When RbTbS2(10-14)/SnO2(101), lattice match 2 is calculated with r2SCAN+rVV10, the interfacial work of separation is 0.937 J m-2, the shortest nearest-neighbour distance across the interface is 2.31 angstrom and the potential step due to the interface dipole is -1.52 eV.

When CaF2(111)/hexagonal MoS2(0001) is calculated with r2SCAN+rVV10, the interfacial work of separation is 0.248 J m-2, the shortest nearest-neighbour distance across the interface is 3.01 angstrom and the potential step due to the interface dipole is 0.133 eV.

When TiSi2(010) (Cmcm)/HfSi2(001), lattice match 4 is calculated with r2SCAN+rVV10, the interfacial work of separation is 2.89 J m-2, the shortest nearest-neighbour distance across the interface is 2.46 angstrom and the contact potential difference Φ(TiSi2) − Φ(HfSi2) is -0.779 eV.

When ScSb(100)/Cu(100) is calculated with r2SCAN+rVV10, the interfacial work of separation is 1.85 J m-2, the shortest nearest-neighbour distance across the interface is 2.53 angstrom and the contact potential difference Φ(ScSb) − Φ(Cu) is -0.313 eV.

We ran r2SCAN+rVV10 on Re(0001)/Pr2O2S(0001) (remark: this method failed a lab check: work of separation) and found that its interfacial work of separation is 1.41 J m-2.

When Ir(111)/rhombohedral Al2O3(0001) is calculated with r2SCAN+rVV10 (remark: this method failed a lab check: work of separation), the interfacial work of separation is 1.85 J m-2.

We ran r2SCAN+rVV10 on CoF2(100)/Cu3TaSe4(110) and found that its interfacial work of separation is 0.610 J m-2, its shortest nearest-neighbour distance across the interface is 1.93 angstrom and its potential step due to the interface dipole is 0.677 eV.

We ran r2SCAN+rVV10 on P63/mmc C(0001) on Fm-3m TiN(100), fit 2 and found that its interfacial work of separation is 0.575 J m-2, its shortest nearest-neighbour distance across the interface is 2.79 angstrom and its contact potential difference Φ(C) − Φ(TiN) is 1.33 eV.

We ran r2SCAN+rVV10 on Ba4Sb2O(101)/Mg2V2O7(010) and found that its interfacial work of separation is 0.884 J m-2, its shortest nearest-neighbour distance across the interface is 2.54 angstrom and its potential step due to the interface dipole is -2.38 eV.

We ran r2SCAN+rVV10 on La2O2Se(01-11)/Xe(100) and found that its interfacial work of separation is 0.175 J m-2, its shortest nearest-neighbour distance across the interface is 3.55 angstrom and its potential step due to the interface dipole is 0.434 eV.

When ScPd3(111)/HgIn(01-12) is calculated with r2SCAN+rVV10, the interfacial work of separation is 2.43 J m-2, the shortest nearest-neighbour distance across the interface is 2.67 angstrom and the contact potential difference Φ(ScPd3) − Φ(HgIn) is 0.471 eV.

When cubic ZrO2(111)/hexagonal BN(0001) is calculated with r2SCAN+rVV10, the interfacial work of separation is 0.452 J m-2, the shortest nearest-neighbour distance across the interface is 1.51 angstrom and the potential step due to the interface dipole is -0.422 eV.

We ran r2SCAN+rVV10 on In(101)/HoAs(100) and found that its interfacial work of separation is 0.875 J m-2, its shortest nearest-neighbour distance across the interface is 2.82 angstrom and its contact potential difference Φ(In) − Φ(HoAs) is -0.0938 eV.

When SrS2(112)/GaAs(100) is calculated with r2SCAN+rVV10, the interfacial work of separation is 0.905 J m-2, the shortest nearest-neighbour distance across the interface is 2.30 angstrom and the potential step due to the interface dipole is -1.32 eV.

We ran r2SCAN+rVV10 on Ti(0001)/BaZrN2(001), lattice match 2 (remark: this method failed a lab check: work of separation) and found that its interfacial work of separation is 1.71 J m-2.

We ran r2SCAN+rVV10 on Cu(111)/AgGaS2(110), lattice match 4 (remark: this method failed a lab check: work of separation) and found that its interfacial work of separation is 1.40 J m-2.

We ran r2SCAN+rVV10 on KLaO2(0001)/CeO2(111) and found that its interfacial work of separation is 0.384 J m-2, its shortest nearest-neighbour distance across the interface is 3.09 angstrom and its potential step due to the interface dipole is -2.31 eV.

When YB2(10-11)/LaYO3(100) is calculated with r2SCAN+rVV10 (remark: this method failed a lab check: work of separation), the interfacial work of separation is 1.59 J m-2.

When BaMg2Sb2(0001)/Sc2S3(001) is calculated with r2SCAN+rVV10, the interfacial work of separation is 0.705 J m-2, the shortest nearest-neighbour distance across the interface is 2.47 angstrom and the potential step due to the interface dipole is -0.303 eV.

We ran r2SCAN+rVV10 on CaTi2O4(001)/Cu(111), lattice match 2 and found that its interfacial work of separation is 1.82 J m-2, its shortest nearest-neighbour distance across the interface is 2.80 angstrom and its contact potential difference Φ(CaTi2O4) − Φ(Cu) is -2.09 eV.

We ran r2SCAN+rVV10 on PbZrO3(001)/tetragonal BaTiO3(100) and found that its interfacial work of separation is 2.49 J m-2, its shortest nearest-neighbour distance across the interface is 1.97 angstrom and its potential step due to the interface dipole is -0.673 eV.

When the SnS bilayer is calculated with r2SCAN+rVV10, the work of adhesion is 0.482 J m-2, the shear stiffness Ks is 50.6 GPa/nm and the interlayer gap between outermost atomic planes is 2.69 angstrom.

We ran r2SCAN+rVV10 on Immm LiC(101) on C2/m In2Ge2O7(110) and found that its interfacial work of separation is 0.974 J m-2, its shortest nearest-neighbour distance across the interface is 1.81 angstrom and its potential step due to the interface dipole is -1.30 eV.

When AlAs(110)/K3Bi(10-10) is calculated with r2SCAN+rVV10, the interfacial work of separation is 0.624 J m-2, the shortest nearest-neighbour distance across the interface is 2.81 angstrom and the potential step due to the interface dipole is 1.98 eV.

We ran r2SCAN+rVV10 on Cu2O(110)/tetragonal GeO2(110), lattice match 2 and found that its interfacial work of separation is 0.612 J m-2, its shortest nearest-neighbour distance across the interface is 1.82 angstrom and its potential step due to the interface dipole is -0.486 eV.

When Au(100)/monoclinic ZrO2(11-1), lattice match 2 is calculated with r2SCAN+rVV10 (remark: this method failed a lab check: work of separation), the interfacial work of separation is 0.828 J m-2.

When Fm-3m Ni(111) on P63/mmc Co(0001) is calculated with r2SCAN+rVV10, the interfacial work of separation is 5.03 J m-2, the shortest nearest-neighbour distance across the interface is 2.46 angstrom and the contact potential difference Φ(Ni) − Φ(Co) is -0.135 eV.

We ran r2SCAN+rVV10 on Fd-3m PrMg2(111) on P63/mmc Mg(0001) and found that its interfacial work of separation is 1.56 J m-2, its shortest nearest-neighbour distance across the interface is 3.05 angstrom and its contact potential difference Φ(PrMg2) − Φ(Mg) is -0.613 eV.

We ran r2SCAN+rVV10 on AlSb(100)/InPS4(100) and found that its interfacial work of separation is 0.823 J m-2, its shortest nearest-neighbour distance across the interface is 2.21 angstrom and its potential step due to the interface dipole is -0.377 eV.

When TlF(001)/MgMoN2(10-10) is calculated with r2SCAN+rVV10, the interfacial work of separation is 1.02 J m-2, the shortest nearest-neighbour distance across the interface is 1.97 angstrom and the potential step due to the interface dipole is -0.457 eV.

When I4/mmm In(101) on P4/mbm V3B2(110), fit 4 is calculated with r2SCAN+rVV10, the interfacial work of separation is 3.01 J m-2, the shortest nearest-neighbour distance across the interface is 2.72 angstrom and the contact potential difference Φ(In) − Φ(V3B2) is -0.959 eV.

When ThTe(110)/Cu(111) is calculated with r2SCAN+rVV10, the interfacial work of separation is 2.27 J m-2, the shortest nearest-neighbour distance across the interface is 2.68 angstrom and the contact potential difference Φ(ThTe) − Φ(Cu) is -2.28 eV.